Calculated properties

interstitial H atom close to the interface between SiO2 and 4H-SiC(11-20), z = 2.2 Å into a-SiO2 (z = 0 at interface 1), nearest bonded atoms 1 O at q = +1 and 1 O at q = -1 by r2SCAN (remark: one site in one model; one charge is only metastable; includes a wider rearrangement of the stack; the defect moves or rebonds away from this site; the H stays a proton, with its electrons on the stack's own atoms; its depth differs with its charge; the same calculation in HSE06 missed its lab check) -> trap energy E_T − E_V for the +1/0 transition, with E_V of 4H-SiC 3.32 eV